AgK in No. 221; r2SCAN+rVV10; cell volume per atom 31.7 Å^3/atom